Relaxed structures from a DFT study of an adatom of Nb on free-standing monolayer 2H-MoS2

They can include metastable forms and reference structures, such as a clean host or a free molecule. Learned potentials proposed many of the starting structures, and made any amorphous part.

A slab (Mo36NbS72, charge +1, net moment 4 μB), relaxed in rev-vdW-DF2:
109
Lattice="19.0201 0 0 -9.5101 16.4719 0 0 0 19" pbc="T T F"
S 0 1.827 7.245
S 3.173 1.827 7.209
S 6.338 1.831 7.192
S 9.511 1.831 7.183
S 12.683 1.831 7.194
S 15.848 1.827 7.211
S -1.589 4.572 7.2
S 1.589 4.573 7.199
S 4.757 4.571 7.191
S 7.926 4.575 7.182
S 11.095 4.574 7.183
S 14.264 4.57 7.192
S -3.173 7.319 7.183
S 0 7.315 7.186
S 3.173 7.319 7.183
S 6.343 7.319 7.182
S 9.51 7.32 7.182
S 12.678 7.318 7.183
S -4.758 10.065 7.184
S -1.587 10.065 7.18
S 1.586 10.065 7.18
S 4.758 10.065 7.184
S 7.929 10.066 7.192
S 11.091 10.066 7.192
S -6.347 12.811 7.201
S -3.176 12.814 7.188
S 0 12.812 7.18
S 3.176 12.814 7.188
S 6.346 12.811 7.201
S 9.51 12.808 7.211
S -4.76 15.56 7.202
S -1.586 15.558 7.184
S 1.587 15.558 7.185
S 4.76 15.56 7.203
S -7.933 15.559 7.253
S 7.933 15.559 7.253
Mo 0 10.98 8.747
Mo 0 0.001 8.812
Mo 3.19 0.004 8.793
Mo 6.347 0.001 8.761
Mo 9.51 0.001 8.751
Mo 12.673 0 8.762
Mo 15.831 0.002 8.794
Mo 4.762 2.749 8.771
Mo 7.928 2.747 8.754
Mo 11.092 2.747 8.754
Mo 14.259 2.748 8.773
Mo 1.61 2.759 8.784
Mo 17.412 2.758 8.786
Mo 0 5.492 8.764
Mo 3.177 5.497 8.759
Mo 6.344 5.491 8.753
Mo 9.51 5.49 8.751
Mo 12.677 5.491 8.754
Mo 15.844 5.497 8.76
Mo -1.587 8.236 8.751
Mo 1.586 8.236 8.75
Mo 4.757 8.235 8.751
Mo 7.926 8.231 8.754
Mo 11.094 8.231 8.754
Mo 14.263 8.234 8.751
Mo -3.171 10.979 8.751
Mo 3.17 10.979 8.751
Mo 6.338 10.973 8.76
Mo 9.51 10.971 8.772
Mo 12.682 10.973 8.76
Mo -4.755 13.725 8.767
Mo -1.584 13.726 8.751
Mo 1.584 13.726 8.751
Mo 4.755 13.724 8.767
Mo 7.924 13.703 8.786
Mo 11.096 13.703 8.787
S 6.355 1.832 10.329
S 9.51 1.83 10.322
S 12.666 1.832 10.331
S -1.597 4.605 10.337
S 1.598 4.604 10.336
S 4.765 4.587 10.329
S 7.929 4.577 10.321
S 11.091 4.577 10.322
S 14.255 4.587 10.33
S -3.173 7.33 10.323
S 0 7.329 10.322
S 3.173 7.33 10.322
S 6.341 7.319 10.321
S 9.51 7.316 10.321
S 12.679 7.32 10.321
S -4.749 10.059 10.323
S -1.584 10.066 10.317
S 1.583 10.066 10.317
S 4.749 10.059 10.323
S 7.92 10.051 10.33
S 11.1 10.051 10.33
S -6.322 12.786 10.341
S -3.163 12.805 10.323
S 0 12.808 10.318
S 3.162 12.805 10.324
S 6.322 12.786 10.341
S 4.722 15.549 10.343
S -4.722 15.55 10.342
S -1.576 15.553 10.323
S 1.576 15.553 10.323
S 3.191 1.841 10.351
S 15.83 1.84 10.352
S 0.002 1.886 10.356
S 9.51 12.786 10.352
S -7.837 15.506 10.432
S 7.838 15.505 10.43
Nb 0 0.012 11.82

A slab (Mo36NbS72, net moment 5 μB), relaxed in rev-vdW-DF2:
109
Lattice="19.0201 0 0 -9.5101 16.4719 0 0 0 19" pbc="T T F"
S 3.168 1.829 7.226
S 6.335 1.831 7.203
S 9.51 1.831 7.193
S 12.685 1.831 7.204
S 15.852 1.829 7.227
S -1.584 4.566 7.215
S 1.583 4.566 7.214
S 4.753 4.57 7.203
S 7.924 4.575 7.193
S 11.096 4.575 7.193
S 14.267 4.57 7.204
S -3.17 7.319 7.194
S 0 7.314 7.198
S 3.17 7.319 7.194
S 6.341 7.32 7.193
S 9.51 7.322 7.193
S 12.679 7.32 7.193
S -4.756 10.067 7.194
S -1.586 10.066 7.19
S 1.586 10.066 7.19
S 4.757 10.067 7.194
S 7.929 10.07 7.203
S 11.092 10.07 7.203
S -6.348 12.817 7.215
S -3.176 12.815 7.198
S 0 12.812 7.19
S 3.176 12.815 7.198
S 6.348 12.817 7.215
S 9.51 12.814 7.227
S -4.764 15.561 7.215
S -1.587 15.558 7.194
S 1.587 15.558 7.194
S 4.764 15.561 7.215
S 0 1.803 7.286
S -7.949 15.57 7.286
S 7.949 15.57 7.287
Mo 3.192 0.011 8.805
Mo 6.348 -0.001 8.77
Mo 9.51 0 8.76
Mo 12.672 -0.001 8.771
Mo 15.828 0.011 8.805
Mo 4.761 2.749 8.783
Mo 7.927 2.746 8.763
Mo 11.093 2.746 8.764
Mo 14.259 2.749 8.783
Mo 1.606 2.758 8.805
Mo 17.414 2.758 8.805
Mo -3.173 5.498 8.771
Mo 0 5.494 8.779
Mo 3.173 5.498 8.77
Mo 6.342 5.492 8.763
Mo 9.51 5.491 8.76
Mo 12.678 5.492 8.764
Mo -4.755 8.236 8.76
Mo -1.585 8.238 8.761
Mo 1.585 8.238 8.76
Mo 4.755 8.236 8.76
Mo 7.925 8.233 8.763
Mo 11.095 8.233 8.763
Mo -6.335 10.975 8.77
Mo -3.168 10.98 8.761
Mo 0 10.981 8.757
Mo 3.168 10.98 8.761
Mo 6.336 10.975 8.77
Mo 9.51 10.974 8.783
Mo -4.752 13.725 8.779
Mo -1.583 13.726 8.761
Mo 1.583 13.726 8.761
Mo 4.752 13.725 8.78
Mo 7.924 13.702 8.805
Mo 11.096 13.702 8.805
Mo 0 0 8.866
S 6.353 1.832 10.339
S 9.51 1.83 10.33
S 12.666 1.831 10.34
S 4.763 4.587 10.339
S 7.928 4.577 10.329
S 11.092 4.577 10.33
S 14.257 4.587 10.339
S -3.171 7.33 10.332
S 0 7.333 10.334
S 3.171 7.33 10.331
S 6.339 7.321 10.329
S 9.51 7.318 10.329
S 12.681 7.321 10.33
S -4.747 10.06 10.332
S -1.582 10.068 10.327
S 1.583 10.067 10.327
S 4.747 10.06 10.332
S 7.919 10.054 10.339
S 11.101 10.054 10.339
S -3.16 12.806 10.334
S 0 12.809 10.327
S 3.16 12.805 10.334
S -1.576 15.553 10.332
S 1.576 15.553 10.332
S 3.191 1.842 10.37
S 15.829 1.842 10.371
S -1.597 4.608 10.353
S 1.597 4.607 10.353
S -6.318 12.785 10.353
S 6.318 12.785 10.354
S 9.51 12.787 10.37
S -4.721 15.551 10.353
S 4.721 15.551 10.354
S 0 1.955 10.471
S -7.817 15.494 10.471
S 7.817 15.494 10.471
Nb -0.001 0 11.81

A slab (Mo36NbS72, charge -1, net moment 4 μB), relaxed in rev-vdW-DF2:
109
Lattice="19.0201 0 0 -9.5101 16.4719 0 0 0 19" pbc="T T F"
S 3.174 1.833 7.246
S 6.343 1.831 7.236
S 9.519 1.831 7.239
S 1.582 4.581 7.243
S 4.757 4.577 7.236
S 7.932 4.579 7.238
S 11.104 4.576 7.249
S -0.005 7.317 7.243
S 3.169 7.326 7.234
S 6.346 7.328 7.239
S 9.515 7.328 7.249
S -1.589 10.064 7.24
S 1.582 10.067 7.236
S 4.755 10.072 7.242
S -3.176 12.809 7.243
S -0.001 12.808 7.236
S -4.752 15.551 7.243
S -1.581 15.553 7.234
S 1.59 15.554 7.242
S -0.003 1.82 7.306
S 12.696 1.829 7.262
S 15.853 1.807 7.301
S -1.589 4.559 7.267
S 14.273 4.562 7.267
S -3.172 7.317 7.25
S 12.681 7.322 7.254
S -4.76 10.066 7.25
S 7.932 10.08 7.262
S 11.087 10.08 7.267
S -6.356 12.817 7.267
S 3.175 12.814 7.25
S 6.349 12.829 7.283
S 9.491 12.826 7.301
S -7.935 15.56 7.306
S 4.774 15.556 7.283
S 7.951 15.572 7.377
Mo 3.203 0.012 8.822
Mo 7.93 2.747 8.803
Mo 11.097 2.745 8.816
Mo 14.265 2.742 8.849
Mo 1.612 2.768 8.822
Mo 4.763 2.75 8.809
Mo -3.168 5.498 8.827
Mo 0.003 5.496 8.82
Mo 3.174 5.501 8.804
Mo 6.344 5.495 8.803
Mo 9.513 5.492 8.811
Mo 12.682 5.491 8.822
Mo -4.753 8.237 8.819
Mo -1.586 8.238 8.812
Mo 1.583 8.238 8.804
Mo 4.753 8.237 8.804
Mo 7.926 8.237 8.816
Mo 11.097 8.238 8.822
Mo -6.333 10.979 8.827
Mo -3.168 10.98 8.812
Mo -0.003 10.979 8.805
Mo 3.162 10.978 8.809
Mo 6.329 10.973 8.824
Mo 9.507 10.983 8.849
Mo -4.749 13.726 8.82
Mo -1.584 13.723 8.804
Mo 1.578 13.721 8.809
Mo 4.741 13.719 8.844
Mo -3.159 16.47 8.804
Mo 0 16.469 8.804
Mo 3.157 16.467 8.824
Mo 0.038 0.023 8.875
Mo 17.422 2.745 8.852
Mo 7.909 13.71 8.895
Mo 11.088 13.715 8.852
Mo 6.318 16.466 8.895
S 3.191 1.842 10.389
S 6.35 1.832 10.371
S 9.507 1.828 10.373
S 12.666 1.827 10.397
S 15.844 1.841 10.444
S -1.584 4.597 10.399
S 1.601 4.602 10.385
S 4.761 4.583 10.371
S 7.925 4.576 10.371
S 11.092 4.576 10.383
S 14.264 4.585 10.399
S -3.166 7.331 10.389
S 0.003 7.329 10.379
S 3.17 7.327 10.372
S 6.336 7.32 10.373
S 9.509 7.318 10.383
S 12.682 7.322 10.388
S -4.745 10.064 10.389
S -1.583 10.067 10.379
S 1.578 10.063 10.375
S 4.739 10.055 10.381
S 7.915 10.056 10.397
S 11.103 10.061 10.399
S -6.321 12.801 10.399
S -3.162 12.81 10.38
S -0.006 12.807 10.375
S 3.147 12.798 10.39
S 6.3 12.767 10.42
S 9.516 12.801 10.444
S 1.567 15.549 10.381
S 4.696 15.545 10.42
S -4.724 15.558 10.385
S -1.58 15.553 10.372
S 0.032 1.918 10.499
S -7.833 15.541 10.499
S 7.638 15.391 10.739
Nb 9.41 16.414 11.766
